Calculated properties

| Formula | Symmetry | Theory | Average DOS within approximately ±0.2 eV of the Fermi level [states/eV per atom] |
|---|---|---|---|
| Pd2CuSn2 | P-3m1 | AM05 | 0.286 |